Computed values

Formula; Space group; Method; Result
omega-WB2; -; DFT (r2SCAN); "number of 5d electrons per tungsten atom in filled states 4.9; E_F-referenced center of mass of the occupied W 5d partial DOS -4.43 eV; number of 2p electrons per boron atom in filled states 2.5; E_F-referenced center of mass of the occupied B 2p partial DOS -6.30 eV"
Na2MnCl6; R-3, #148; r2SCAN+U+rVV10; "depth of the opposite-spin VBM below the overall VBM 0.12 eV; width of the fully spin-polarized energy window above the CBM 1.88 eV"
Pb4P6N12S; I-43m, #217; DFT (r2SCAN); "number of 2p electrons per nitrogen atom in filled states 4.4; band center ε_2p − E_VBM of occupied N states -3.91 eV; number of 3p electrons per sulfur atom in filled states 4.7; band center ε_3p − E_VBM of occupied S states -1.61 eV"
CaMgZn4; F-43m, #216; DFT (r2SCAN); g(E_F) 0.34 per eV per atom
Ba2Au3Sn4Ge; P-4m2, #115; DFT (r2SCAN); "number of 5p electrons per barium atom in filled states 6.0; E_F-referenced center of mass of the occupied Ba 5p partial DOS -13.90 eV; number of 5d electrons per gold atom in filled states 9.7; E_F-referenced center of mass of the occupied Au 5d partial DOS -4.89 eV; number of 5s electrons per tin atom in filled states 1.6; E_F-referenced center of mass of the occupied Sn 5s partial DOS -7.30 eV"
YbCoH3; Pm-3m; DFT (r2SCAN); "average atomic basin volume of ytterbium from Bader analysis 14.5 Å^3; average atomic basin volume of cobalt from Bader analysis 11.9 Å^3; average atomic basin volume of hydrogen from Bader analysis 5.6 Å^3"
Pd5Au4; C2/m, #12; DFT (r2SCAN); "modulus of elasticity in shear 32.9 GPa; Young's modulus of elasticity 92.8 GPa; ν 0.41; crystallographic density D_x 15.2 g/cm³; bulk modulus (K) 170 GPa; universal elastic anisotropy index 6.2"
BaZrF6; R-3m, #166; DFT (r2SCAN); "conduction-band effective mass parallel to the ab plane 10 m_0; conduction-band effective mass along c 9.1 m_0"
CuTa2Te4; Pm; DFT (r2SCAN); Fermi-level DOS including spin-orbit effects 0.40 per eV per atom
AuSnSe4; C2/m, #12; r2SCAN+rVV10; (ρλ)_max (worst transport axis) 135 ×10⁻¹⁶ Ω m²
SnVCl6; P-31c; r2SCAN+U+rVV10; ΔH_f -1.34 eV per atom
Na2BaInF8; P2/m, #10; r2SCAN shifted to the HSE06 gap; "direct-transition absorption onset at α = 1 × 10⁴ cm⁻¹ 4.39 eV; theoretical absorption onset relative to the band gap 1.74 eV; direct-transition absorption onset at α = 10 × 10⁴ cm⁻¹ 4.69 eV; α_direct at λ = 589 nm 0.00 per μm; η_max of an ideal 0.5 μm thick solar cell (direct transitions only) 2.9 %"
TlPbFeF6; P3, #143; r2SCAN+U; "number of 6p electrons per lead atom in filled states 0.7; band center ε_6p − E_VBM of occupied Pb states -3.45 eV; number of 3d electrons per iron atom in filled states 5.5; band center ε_3d − E_VBM of occupied Fe states -5.91 eV; number of 2p electrons per fluorine atom in filled states 5.6; band center ε_2p − E_VBM of occupied F states -3.02 eV"
Fe2RhPt; P4/mmm, #123; DFT (r2SCAN); "CIE L* 86; a* -1; b* value 0.00; CIELAB chroma C* 1"
TcC4H6S4; C2/m, #12; DFT (r2SCAN); r2SCAN band gap without spin-orbit coupling 1.72 eV
CaNiRuGa2; I-4m2, #119; DFT (r2SCAN); "absorptive part of the interband relative permittivity at 3 eV 10; absorptive part of the interband relative permittivity at 5 eV 3.8"